| crystal | space group | theory | RMS Fermi speed [×10⁶ m/s] | electron–phonon coupling-weighted log-average phonon energy ħω_log [meV] | root-mean-square phonon energy ħω_2 weighted by electron–phonon coupling [meV] | EPC constant λ × second moment of the phonon energy ⟨ω²⟩ [meV²] | phonon energy at which the cumulative electron-phonon coupling λ(ω) reaches half its total [meV] | high-energy cut-off of the phonon spectrum [meV] |
|---|---|---|---|---|---|---|---|---|
| Ti2Nb3Ru | No. 194 | r2SCAN | 0.35 | 18 | 20 | 150 | 18 | 41 |
| Zr5C4N | No. 166 | r2SCAN | 0.66 | 41 | 51 | 950 | 54 | 84 |
| TaW | No. 65 | PBEsol+SOC | 0.69 | 16 | 18 | 120 | 17 | 26 |
| Ho2AlSi2 | Immm | r2SCAN | 0.53 | 21 | 27 | 270 | 23 | 50 |
| Pt5SnP | No. 123 | PBEsol+SOC | 0.50 | 8.7 | 14 | 88 | 8.7 | 45 |
| LaRh2Si2 | No. 139 | r2SCAN | 0.47 | 20 | 26 | 280 | 20 | 52 |
| ZrPtAl | No. 190 | PBEsol+SOC | 0.22 | 13 | 17 | 110 | 13 | 41 |
| Ta5Ge3 | No. 140 | r2SCAN | 0.52 | 15 | 17 | 130 | 14 | 37 |